bare Ru(0001), tricarbonyl(1,3-cyclohexadiene)ruthenium adsorbed on a full inhibitor layer of butanethiol (bound by BuSH → C4H9S* + ½ H2; 5.7 per nm²), less one molecule per cell,, 1.57 nm² cell
functional: optB88-vdW//r2SCAN+rVV10
remark: not checked against measurements
molecular adsorption energy (negative if bound): -0.66 eV

AlN(0001), with NH2 on three in four of the top Al atoms and NH3 on the rest, carrying the product of Ru(tmm)(CO)3 → Ru(tmm)(CO)2* + CO, H2 adsorbed, 1.00 nm² of surface per supercell
functional: rev-vdW-DF2//r2SCAN+rVV10
remark: not checked against measurements; the polar slab has an unscreened field; the precursor's own reaction is doubtful
molecular adsorption energy (negative if bound): -0.09 eV